DFT results

compound  case  functional  remark  magnitude of the defect energy difference between the two domains [eV]
Y_Hf at the 180° domain wall on (010) in polar orthorhombic Hf₀.₅Zr₀.₅O₂ (space group Pca2_1)  tetragonal pattern preserved, polar layers aligned, layered cation order alternating along c, ε = -1% biaxial ⊥ polar axis, q = -1, site (0, 0, 0) in the non-polar parent cell, 53 Å² of wall per defect  r2SCAN on r2SCAN+rVV10 geometries  not checked against measurements; uncorrected for its images' field, which can attract the wall  0.000
Ta in place of Hf paired with N in place of O at the 180° domain wall on (100) in polar orthorhombic (Pca21) HfO2  with the tetragonal pattern reversed and the polar layers in register, charge 0, defect at (0, 0, 0) and (0.25, -0.25, 0.25) of the non-polar parent's cell, 3-fold O site, one defect per 51 Å² of wall  r2SCAN on r2SCAN+rVV10 geometries  not checked against measurements  0.002
La_Al substitutional defect at the 180° DW on (101̄0) in wz-AlN  zigzag-type IDB*, defect charge state 0, defect coverage of one per 185 Å² of wall  r2SCAN+rVV10  not checked against measurements  0.000